| Formula | Symmetry | System | Functional | Remark | Result | measured |
|---|---|---|---|---|---|---|
| LiNb3O8 | Cm | at 4 GPa | r2SCAN | - | a 12.83 Å; length of lattice vector b 3.813 Å; c-axis lattice parameter 6.657 Å; theoretical density 4.434 g/cm³; mean distance to the closest neighbouring atom 1.866 Å; minimum first-shell coordination distance d_min of Li 1.839 Å | - |
| stibnite-type Bi2S3 | - | +1.5% biaxial strain in the (100) plane, other dimensions held | rVV10 | - | E(ε) − E(0) 3.566 meV/atom; direction-averaged in-plane stress σ_ip (positive for tension) 1.407 GPa | - |
| dhcp Pd | P63/mmc | - | PET-OMAD-S (machine-learned potential) | - | θ_D^el 224.7 K | Pd (Fm-3m): Debye temperature = 275 K |
| ordered Si0.75Ge0.25O2 | R-3 | - | HISS+SOC | - | calculated band-gap energy 6.1 eV | - |
| Ti3Pt2Al | P4/mmm | - | PBEsol | - | stiffness matrix element C33 266.1 GPa; stiffness matrix element C44 121.4 GPa; polycrystalline Poisson's ratio ν (Hill average) 0.281; aggregate compressional wave velocity V_P 5.345 km s⁻¹; S-wave velocity of the polycrystalline material 2.951 km s⁻¹; θ_D^el 394.8 K | - |
| PtTeCl2 | P21/m | - | DSH | - | calculated band-gap energy 2.4 eV | - |
| ordered BaSn0.5Ge0.5 | Amm2 | +1.5% biaxial strain in the (001) plane | r2SCAN | without LO-TO splitting | highest-frequency Γ mode without LO–TO splitting 158 1/cm | - |
| LaAgMo2O8 | I-4 | at 10 GPa | MS1 | - | calculated lowest direct bandgap 2.288 eV | - |
| BeZn5Se6 | P3m1 | - | r2SCAN | - | lowest zone-center optical phonon frequency (negative if imaginary) 34.83 1/cm; average high-frequency dielectric constant 6.154; static refractive index n(0) averaged over directions 2.481; linear birefringence (e-ray index minus o-ray index) 0.037 | - |
| PbSiTe3 | P-31m | - | LDA | - | ΔE_f -0.1 eV per atom | - |
| BeZn2Ge3As6 | C2 | - | r2SCAN+SOC | doubtful: it includes the strain energy of another functional's geometry | ΔE_f -0.2 eV per atom | - |
| NaN3 | I4/mcm | - | r2SCAN | - | static relative permittivity 7 | NaN3 (R-3m): static permittivity = 6.4 |
| Ba2ZrTiSe6 | Fm-3m | - | MACE-MPA-0 (machine-learned potential) | - | G_VRH 23.04 GPa; modulus of elasticity (Hill average) 60.41 GPa; stiffness matrix element C11 88.15 GPa; stiffness matrix element C12 35.80 GPa; stiffness matrix element C44 21.16 GPa; polycrystalline Poisson's ratio ν (Hill average) 0.311 | - |
| La2O3 | R-3c | - | r2SCAN | - | theoretical density 6.160 g/cm³; mean distance to the closest neighbouring atom 2.398 Å; a 6.244 Å; c-axis lattice parameter 15.61 Å; shortest La–X distance (X any atom) 2.398 Å | La2O3 (P-3m1): density = 6.58 g/cm³ |
| LuAgSSe | R-3m | - | PBEsol | - | cell volume per atom 22 Å3/atom | - |
| Hf2CSn | R3m | - | r2SCAN | - | a 3.317 Å; c-axis lattice parameter 21.85 Å; theoretical density 11.67 g/cm³; mean distance to the closest neighbouring atom 2.472 Å | Hf2CSn (P63/mmc): density = 11.8 g/cm³ |